Calculated properties

Sc-Pt-Zn compound ScPt$_2$Zn in #123; DFT-r2SCAN; average volume per atom 15.9 Å³ per atom
2H-MoTe$_2$, P = 3 GPa; r²SCAN+rVV10; volume strain ε$_V$ -6.310 %